Computed values

Heusler ScNi2In, r2SCAN-optimized geometry by PBEsol + Boltzmann transport with a constant mean free path (remark: the same calculation in r2SCAN missed its lab check) => low-field Hall coefficient R_0 at T = 295 K 0.979 ×10⁻¹⁰ m³/C
Li2Ca2Ta3O10 (#139), r2SCAN-optimized geometry by PBEsol + Boltzmann transport with a constant mean free path (remark: the same calculation in r2SCAN missed its lab check; so anisotropic that a polycrystal's value can lie far from the mean; numerically unsure, as it hardly conducts in one direction) => ordinary Hall coefficient R_0 at 295 K in a weak field parallel to a (negative for electron-like carriers) -30.1 ×10⁻¹⁰ m³/C, low-field ordinary Hall coefficient R_H at 295 K for B ∥ c -13.3 ×10⁻¹⁰ m³/C, orientationally averaged weak-field ordinary Hall coefficient at 295 K -24.5 ×10⁻¹⁰ m³/C
NaPb3 (#221), r2SCAN-optimized geometry by r²SCAN + SOC + Boltzmann transport with a constant relaxation time (remark: the same calculation in r2SCAN missed its lab check on Hall coefficients for a constant mean free path) => low-field Hall coefficient R_0 at T = 295 K -2.90 ×10⁻¹⁰ m³/C
Sc2Pt3Si2 (#55), r2SCAN-optimized geometry with lattice parameters c < a < b by LAK + Boltzmann transport with a constant relaxation time (remark: the same calculation in r2SCAN missed its lab check on Hall coefficients for a constant mean free path; the mean Hall coefficient's sign depends on the scattering that is assumed; so anisotropic that a polycrystal's value can lie far from the mean) => ordinary Hall coefficient R_0 at 295 K in a weak field parallel to a (negative for electron-like carriers) 22.2 ×10⁻¹⁰ m³/C, ordinary low-field Hall coefficient R_H for B ∥ b at 295 K (negative for electrons) -10.4 ×10⁻¹⁰ m³/C, low-field ordinary Hall coefficient R_H at 295 K for B ∥ c -4.16 ×10⁻¹⁰ m³/C, orientationally averaged weak-field ordinary Hall coefficient at 295 K 2.53 ×10⁻¹⁰ m³/C
ZrNiGa (#189), r2SCAN-optimized geometry by r²SCAN + SOC + Boltzmann transport with a constant relaxation time (remark: the same calculation in r2SCAN missed its lab check on Hall coefficients for a constant mean free path; so anisotropic that a polycrystal's value can lie far from the mean; numerically unsure, as it hardly conducts in one direction) => ordinary Hall coefficient R_0 at 295 K in a weak field parallel to a (negative for electron-like carriers) -1.61 ×10⁻¹⁰ m³/C, low-field ordinary Hall coefficient R_H at 295 K for B ∥ c 24.7 ×10⁻¹⁰ m³/C, orientationally averaged weak-field ordinary Hall coefficient at 295 K 7.18 ×10⁻¹⁰ m³/C
Y5Ir3 (P63/mcm), r2SCAN structure by PBEsol + Boltzmann transport with a constant relaxation time (remark: the same calculation in r2SCAN missed its lab check on Hall coefficients for a constant mean free path; the structure isn't fully relaxed; the mean Hall coefficient's sign depends on the scattering that is assumed) => ordinary Hall coefficient R_0 at 295 K in a weak field parallel to a (negative for electron-like carriers) 0.772 ×10⁻¹⁰ m³/C, low-field ordinary Hall coefficient R_H at 295 K for B ∥ c -3.91 ×10⁻¹⁰ m³/C, orientationally averaged weak-field ordinary Hall coefficient at 295 K -0.787 ×10⁻¹⁰ m³/C
L12 LiAu3 by PBEsol + Boltzmann transport with electron-phonon scattering (remark: the same calculation in r2SCAN missed its lab check on Hall coefficients for a constant mean free path; may not be converged) => low-field Hall coefficient R_0 at T = 295 K 0.023 ×10⁻¹⁰ m³/C
KNb4O6 (#123), r2SCAN-optimized geometry by HSE06 + Boltzmann transport with a constant relaxation time (remark: the same calculation in r2SCAN missed its lab check on Hall coefficients for a constant mean free path) => ordinary Hall coefficient R_0 at 295 K in a weak field parallel to a (negative for electron-like carriers) 0.742 ×10⁻¹⁰ m³/C, low-field ordinary Hall coefficient R_H at 295 K for B ∥ c 5.67 ×10⁻¹⁰ m³/C, orientationally averaged weak-field ordinary Hall coefficient at 295 K 2.39 ×10⁻¹⁰ m³/C
ScRu6P4 (#187), r2SCAN-optimized geometry by r²SCAN + SOC + Boltzmann transport with a constant mean free path (remark: the same calculation in r2SCAN missed its lab check; a component's sign depends on the scattering that is assumed; so anisotropic that a polycrystal's value can lie far from the mean) => ordinary Hall coefficient R_0 at 295 K in a weak field parallel to a (negative for electron-like carriers) 1.09 ×10⁻¹⁰ m³/C, low-field ordinary Hall coefficient R_H at 295 K for B ∥ c -1.10 ×10⁻¹⁰ m³/C, orientationally averaged weak-field ordinary Hall coefficient at 295 K 0.358 ×10⁻¹⁰ m³/C
LuCuSb2 (#129), r2SCAN-optimized geometry by HSE06 + Boltzmann transport with a constant relaxation time (remark: the same calculation in r2SCAN missed its lab check on Hall coefficients for a constant mean free path; the mean Hall coefficient's sign depends on the scattering that is assumed; so anisotropic that a polycrystal's value can lie far from the mean) => ordinary Hall coefficient R_0 at 295 K in a weak field parallel to a (negative for electron-like carriers) -5.93 ×10⁻¹⁰ m³/C, low-field ordinary Hall coefficient R_H at 295 K for B ∥ c 0.543 ×10⁻¹⁰ m³/C, orientationally averaged weak-field ordinary Hall coefficient at 295 K -3.77 ×10⁻¹⁰ m³/C
Hf5ZnSb3 (#193), r2SCAN-optimized geometry by r²SCAN + Boltzmann transport with a constant mean free path (remark: this method missed its lab check; the bands' parts of the mean Hall coefficient nearly cancel, so unequal scattering could change even its sign) => ordinary Hall coefficient R_0 at 295 K in a weak field parallel to a (negative for electron-like carriers) 5.32 ×10⁻¹⁰ m³/C, low-field ordinary Hall coefficient R_H at 295 K for B ∥ c -12.4 ×10⁻¹⁰ m³/C, orientationally averaged weak-field ordinary Hall coefficient at 295 K -0.571 ×10⁻¹⁰ m³/C
NiHg4 (Im-3m), r2SCAN structure by LAK + Boltzmann transport with a constant relaxation time (remark: the same calculation in r2SCAN missed its lab check on Hall coefficients for a constant mean free path) => low-field Hall coefficient R_0 at T = 295 K 6.43 ×10⁻¹⁰ m³/C
BaAu2Sb2 (#11), crystal structure from r2SCAN, cell edges b, a, c in order of increasing length by r²SCAN + SOC + Boltzmann transport with a constant relaxation time (remark: the same calculation in r2SCAN missed its lab check on Hall coefficients for a constant mean free path; without dispersion, so weakly bound layers or chains may lie too far apart; so anisotropic that a polycrystal's value can lie far from the mean) => orientationally averaged weak-field ordinary Hall coefficient at 295 K 2.22 ×10⁻¹⁰ m³/C
CaNiGe2 (Cmcm), r2SCAN structure, axes c < a < b by PBEsol + Boltzmann transport with a constant relaxation time (remark: the same calculation in r2SCAN missed its lab check on Hall coefficients for a constant mean free path; a component's sign depends on the scattering that is assumed) => ordinary Hall coefficient R_0 at 295 K in a weak field parallel to a (negative for electron-like carriers) 2.67 ×10⁻¹⁰ m³/C, ordinary low-field Hall coefficient R_H for B ∥ b at 295 K (negative for electrons) 0.283 ×10⁻¹⁰ m³/C, low-field ordinary Hall coefficient R_H at 295 K for B ∥ c 1.30 ×10⁻¹⁰ m³/C, orientationally averaged weak-field ordinary Hall coefficient at 295 K 1.42 ×10⁻¹⁰ m³/C
Ca3Ni4Ga4 (#217), r2SCAN-optimized geometry by LAK + Boltzmann transport with a constant mean free path (remark: the same calculation in r2SCAN missed its lab check) => low-field Hall coefficient R_0 at T = 295 K -3.28 ×10⁻¹⁰ m³/C
LaAu2 (#191), r2SCAN-optimized geometry by PBEsol + Boltzmann transport with a constant mean free path (remark: the same calculation in r2SCAN missed its lab check; the lattice has imaginary phonons at 295 K in one or more functionals) => ordinary Hall coefficient R_0 at 295 K in a weak field parallel to a (negative for electron-like carriers) 0.933 ×10⁻¹⁰ m³/C, low-field ordinary Hall coefficient R_H at 295 K for B ∥ c 0.708 ×10⁻¹⁰ m³/C, orientationally averaged weak-field ordinary Hall coefficient at 295 K 0.858 ×10⁻¹⁰ m³/C
ZrOsGe (#189), r2SCAN-optimized geometry by LAK + Boltzmann transport with a constant mean free path (remark: the same calculation in r2SCAN missed its lab check; a component's sign depends on the scattering that is assumed; so anisotropic that a polycrystal's value can lie far from the mean) => ordinary Hall coefficient R_0 at 295 K in a weak field parallel to a (negative for electron-like carriers) -0.903 ×10⁻¹⁰ m³/C, low-field ordinary Hall coefficient R_H at 295 K for B ∥ c -12.7 ×10⁻¹⁰ m³/C, orientationally averaged weak-field ordinary Hall coefficient at 295 K -4.85 ×10⁻¹⁰ m³/C
La3Pd4 (#148), r2SCAN-optimized geometry by r²SCAN + Boltzmann transport with a constant relaxation time (remark: this method missed its lab check on Hall coefficients for a constant mean free path; the mean Hall coefficient's sign depends on the scattering that is assumed; so anisotropic that a polycrystal's value can lie far from the mean) => ordinary Hall coefficient R_0 at 295 K in a weak field parallel to a (negative for electron-like carriers) 1.40 ×10⁻¹⁰ m³/C, low-field ordinary Hall coefficient R_H at 295 K for B ∥ c 6.75 ×10⁻¹⁰ m³/C, orientationally averaged weak-field ordinary Hall coefficient at 295 K 3.18 ×10⁻¹⁰ m³/C
ZrTiAs (#139), r2SCAN-optimized geometry by LAK + Boltzmann transport with a constant relaxation time (remark: the same calculation in r2SCAN missed its lab check on Hall coefficients for a constant mean free path; so anisotropic that a polycrystal's value can lie far from the mean) => ordinary Hall coefficient R_0 at 295 K in a weak field parallel to a (negative for electron-like carriers) 19.5 ×10⁻¹⁰ m³/C, low-field ordinary Hall coefficient R_H at 295 K for B ∥ c 1.25 ×10⁻¹⁰ m³/C, orientationally averaged weak-field ordinary Hall coefficient at 295 K 13.4 ×10⁻¹⁰ m³/C
B20 rhodium germanide, r2SCAN-optimized geometry by r²SCAN + SOC + Boltzmann transport with a constant mean free path (remark: the same calculation in r2SCAN missed its lab check; the mean Hall coefficient's sign depends on the scattering that is assumed) => low-field Hall coefficient R_0 at T = 295 K 21.0 ×10⁻¹⁰ m³/C
rock-salt TiC (Fm-3m), r2SCAN structure by HSE06 + Boltzmann transport with a constant mean free path (remark: the same calculation in r2SCAN missed its lab check; the mean Hall coefficient's sign depends on the scattering that is assumed) => low-field Hall coefficient R_0 at T = 295 K -3.65 ×10⁻¹⁰ m³/C
B2 LaMg (#221), r2SCAN-optimized geometry by r²SCAN + SOC + Boltzmann transport with a constant relaxation time (remark: the same calculation in r2SCAN missed its lab check on Hall coefficients for a constant mean free path) => low-field Hall coefficient R_0 at T = 295 K -1.84 ×10⁻¹⁰ m³/C
Pt2Mo-type VNi2 (#71), r2SCAN-relaxed structure, a < b < c by PBEsol + Boltzmann transport with a constant mean free path (remark: the same calculation in r2SCAN missed its lab check; a component's sign depends on the scattering that is assumed; so anisotropic that a polycrystal's value can lie far from the mean) => ordinary Hall coefficient R_0 at 295 K in a weak field parallel to a (negative for electron-like carriers) 0.955 ×10⁻¹⁰ m³/C, ordinary low-field Hall coefficient R_H for B ∥ b at 295 K (negative for electrons) -0.232 ×10⁻¹⁰ m³/C, low-field ordinary Hall coefficient R_H at 295 K for B ∥ c 0.743 ×10⁻¹⁰ m³/C, orientationally averaged weak-field ordinary Hall coefficient at 295 K 0.489 ×10⁻¹⁰ m³/C
BaSn (#63), r2SCAN-optimized geometry with lattice parameters c < a < b by r²SCAN + SOC + Boltzmann transport with a constant relaxation time (remark: the same calculation in r2SCAN missed its lab check on Hall coefficients for a constant mean free path; the mean Hall coefficient's sign depends on the scattering that is assumed; so anisotropic that a polycrystal's value can lie far from the mean) => ordinary Hall coefficient R_0 at 295 K in a weak field parallel to a (negative for electron-like carriers) 14.0 ×10⁻¹⁰ m³/C, ordinary low-field Hall coefficient R_H for B ∥ b at 295 K (negative for electrons) 87.3 ×10⁻¹⁰ m³/C, low-field ordinary Hall coefficient R_H at 295 K for B ∥ c 1.10 ×10⁻¹⁰ m³/C, orientationally averaged weak-field ordinary Hall coefficient at 295 K 34.1 ×10⁻¹⁰ m³/C
LuPdSn (#189), r2SCAN-optimized geometry by LAK + Boltzmann transport with a constant mean free path (remark: the same calculation in r2SCAN missed its lab check; so anisotropic that a polycrystal's value can lie far from the mean) => ordinary Hall coefficient R_0 at 295 K in a weak field parallel to a (negative for electron-like carriers) 1.33 ×10⁻¹⁰ m³/C, low-field ordinary Hall coefficient R_H at 295 K for B ∥ c 25.0 ×10⁻¹⁰ m³/C, orientationally averaged weak-field ordinary Hall coefficient at 295 K 9.21 ×10⁻¹⁰ m³/C
Heusler LuNi2Sn (Fm-3m) by RPBE + Boltzmann transport with electron-phonon scattering (remark: the same calculation in r2SCAN missed its lab check on Hall coefficients for a constant mean free path) => low-field Hall coefficient R_0 at T = 295 K 4.96 ×10⁻¹⁰ m³/C, phonon-limited μ_H(295 K) 11 cm² V⁻¹ s⁻¹
CaPt2 (#194), r2SCAN-optimized geometry by r²SCAN + SOC + Boltzmann transport with a constant relaxation time (remark: the same calculation in r2SCAN missed its lab check on Hall coefficients for a constant mean free path; a component's sign depends on the scattering that is assumed) => ordinary Hall coefficient R_0 at 295 K in a weak field parallel to a (negative for electron-like carriers) -6.59 ×10⁻¹⁰ m³/C, low-field ordinary Hall coefficient R_H at 295 K for B ∥ c 6.32 ×10⁻¹⁰ m³/C, orientationally averaged weak-field ordinary Hall coefficient at 295 K -2.29 ×10⁻¹⁰ m³/C
TlCu2Se2 (#139), r2SCAN-optimized geometry by PBEsol + Boltzmann transport with a constant relaxation time (remark: the same calculation in r2SCAN missed its lab check on Hall coefficients for a constant mean free path; so anisotropic that a polycrystal's value can lie far from the mean) => ordinary Hall coefficient R_0 at 295 K in a weak field parallel to a (negative for electron-like carriers) 0.125 ×10⁻¹⁰ m³/C, low-field ordinary Hall coefficient R_H at 295 K for B ∥ c 1.58 ×10⁻¹⁰ m³/C, orientationally averaged weak-field ordinary Hall coefficient at 295 K 0.609 ×10⁻¹⁰ m³/C
LaPt5 (#191), r2SCAN-optimized geometry by LAK + Boltzmann transport with a constant mean free path (remark: the same calculation in r2SCAN missed its lab check; so anisotropic that a polycrystal's value can lie far from the mean) => ordinary Hall coefficient R_0 at 295 K in a weak field parallel to a (negative for electron-like carriers) 0.130 ×10⁻¹⁰ m³/C, low-field ordinary Hall coefficient R_H at 295 K for B ∥ c 3.07 ×10⁻¹⁰ m³/C, orientationally averaged weak-field ordinary Hall coefficient at 295 K 1.11 ×10⁻¹⁰ m³/C
Li3Au (#225) by PBEsol + Boltzmann transport with electron-phonon scattering (remark: the same calculation in r2SCAN missed its lab check on Hall coefficients for a constant mean free path; the lattice has imaginary phonons at 295 K in one or more functionals; the phonons aren't converged) => low-field Hall coefficient R_0 at T = 295 K 1.90 ×10⁻¹⁰ m³/C, phonon-limited μ_H(295 K) 8.4 cm² V⁻¹ s⁻¹
Ti2Ag (#139), r2SCAN-optimized geometry by r²SCAN + SOC + Boltzmann transport with a constant relaxation time (remark: the same calculation in r2SCAN missed its lab check on Hall coefficients for a constant mean free path) => ordinary Hall coefficient R_0 at 295 K in a weak field parallel to a (negative for electron-like carriers) 2.39 ×10⁻¹⁰ m³/C, low-field ordinary Hall coefficient R_H at 295 K for B ∥ c 2.40 ×10⁻¹⁰ m³/C, orientationally averaged weak-field ordinary Hall coefficient at 295 K 2.40 ×10⁻¹⁰ m³/C
SrZn2Ge2 (I4/mmm), r2SCAN structure by PBEsol + Boltzmann transport with a constant relaxation time (remark: the same calculation in r2SCAN missed its lab check on Hall coefficients for a constant mean free path) => ordinary Hall coefficient R_0 at 295 K in a weak field parallel to a (negative for electron-like carriers) 6.78 ×10⁻¹⁰ m³/C, low-field ordinary Hall coefficient R_H at 295 K for B ∥ c 0.437 ×10⁻¹⁰ m³/C, orientationally averaged weak-field ordinary Hall coefficient at 295 K 4.67 ×10⁻¹⁰ m³/C